A Zn atom (bonded to 4 O; 3.40 Å from the defect) at interstitial H (charge -1; as H on metal; nearest metals Zn at 1.7 Å, Ga at 1.8 Å, Zn at 2.2 Å, Zn at 3.0 Å and Zn at 3.1 Å) in non-crystalline Ga-Zn oxide of metal composition Ga:Zn = 1:5 was studied in LAK on r²SCAN geometries (remark: such values missed their lab check; a learned potential made the glass; usually not the lowest form at this charge), where its quadrupole coupling C_Q of ⁶⁷Zn equals 27.5 MHz.